{"compound": "tetragonal Sr₂FeO₃Cl", "space_group": "P4/nmm", "method": "PBEsol", "remark": "not the ground state; doubtful", "density of states within about 0.4 eV of the Fermi energy [states/eV per atom]": 0.276, "degree of spin polarisation around EF [%]": -57.94}
{"compound": "rhombohedral HgSiCSe", "space_group": "R3m", "system": "sheet, 3 ML", "method": "PBE+D3(BJ)", "density of states within about 0.2 eV of the Fermi energy [states/eV per atom]": 0.349}
{"compound": "tantalum nitride (TaN)", "system": "(10-10) film, ca. 8 Å thick, outermost tantalum exchanged for ruthenium", "method": "PBEsol", "E_vac − EF [eV]": 4.7}
{"compound": "rutile VO2", "space_group": "P42/mnm", "system": "(100) surface, 6.8 Å film", "method": "r2SCAN+rVV10", "E_vac − EF [eV]": 6.0, "experiment": "VO2 (P21/c): work function = 4.81 eV"}